Computed values

CCSD(T)//ωB97X-D3(BJ) predicts that gaseous CH4 (name: methane) has a vertical IE of 14.37 eV and an adiabatic IP of 12.56 eV.

ωB97M-V//ωB97X-D3(BJ) gives gaseous SiH2BrI (name: bromoiodosilane) a vertical IE of 9.87 eV and an adiabatic IP of 9.65 eV.

PBE0-D3(BJ)//ωB97X-D3(BJ) predicts that gaseous Mg(SH)2 (name: bis(sulfanyl)magnesium) (remark: not checked against measurements) has a vertical IE of 9.19 eV, an adiabatic IP of 9.11 eV, an E(neutral) − E(anion) with both at the neutral equilibrium geometry of 0.39 eV, an EA_adiab of 1.01 eV and a VDE of the anion of 1.68 eV.

CCSD(T)//ωB97X-D3(BJ) gives gaseous B(AsH3) (name: (arsine)boron) (remark: not checked against measurements) a vertical IE of 6.79 eV, an adiabatic IP of 6.66 eV, an E(neutral) − E(anion) with both at the neutral equilibrium geometry of 0.40 eV, an adiabatic EA (anion relaxes to weakly associated fragments) of 0.79 eV and a VDE (anion optimizes to a loose complex of fragments) of 0.86 eV.

CCSD(T)//ωB97X-D3(BJ) predicts that gaseous La(SiH3)Cl2 (name: dichloro(silyl)lanthanum) (remark: not checked against measurements) has a vertical IE of 8.48 eV, an adiabatic IP of 7.64 eV, an E(neutral) − E(anion) with both at the neutral equilibrium geometry of 1.47 eV, an EA_adiab of 1.63 eV and a VDE of the anion of 1.71 eV.

PBE0-D3(BJ)//ωB97X-D3(BJ) gives gaseous NbOF3 (name: trifluorooxoniobium) (remark: not checked against measurements) a vertical IE of 12.96 eV, an adiabatic IP of 12.02 eV, an E(neutral) − E(anion) with both at the neutral equilibrium geometry of 0.20 eV, an EA_adiab of 1.10 eV and a VDE of the anion of 2.15 eV.

B2GP-PLYP-D3(BJ)//ωB97X-D3(BJ) gives gaseous HNO (name: nitroxyl) (remark: not checked against measurements) a vertical IE of 10.48 eV, an adiabatic IP of 10.01 eV, an EA_adiab of 0.42 eV and a VDE of the anion of 0.74 eV.

B2GP-PLYP-D3(BJ)//ωB97X-D3(BJ) gives gaseous GeH2F (name: fluorogermyl radical) (remark: not checked against measurements) a vertical IE of 9.29 eV, an adiabatic IP of 8.21 eV, an E(neutral) − E(anion) with both at the neutral equilibrium geometry of 1.28 eV, an EA_adiab of 1.96 eV and a VDE of the anion of 2.51 eV.

r2SCAN-D4//ωB97X-D3(BJ) predicts that gaseous AlF2Br (name: bromodifluoroaluminium) (remark: this method's mean absolute error is over its lab check's limit) has a vertical IE of 11.66 eV.

PBE0-D3(BJ)//ωB97X-D3(BJ) predicts that gaseous In(OMe)2 (name: dimethoxoindium) (remark: not checked against measurements) has a vertical IE of 8.17 eV, an adiabatic IP of 7.45 eV, an E(neutral) − E(anion) with both at the neutral equilibrium geometry of 1.88 eV, an EA_adiab of 2.45 eV and a VDE of the anion of 2.78 eV.

r2SCAN-D4//ωB97X-D3(BJ) gives gaseous RuCp(SiH3)(CO) (name: carbonyl(cyclopentadienyl)(silyl)ruthenium) (remark: not checked against measurements) a vertical IE of 7.86 eV, an adiabatic IP of 7.24 eV, an E(neutral) − E(anion) with both at the neutral equilibrium geometry of 0.69 eV, an adiabatic electron affinity (AEA) for forming the rearranged anion of 1.40 eV and a VDE of the rearranged anion of 2.28 eV.

PBE0-D3(BJ)//ωB97X-D3(BJ) predicts that gaseous MoCl3(NH2) (name: amidotrichloromolybdenum) (remark: not checked against measurements) has a vertical IE of 8.29 eV, an adiabatic IP of 7.97 eV, an E(neutral) − E(anion) with both at the neutral equilibrium geometry of 1.41 eV, an EA_adiab of 2.30 eV and a VDE of the anion of 3.25 eV.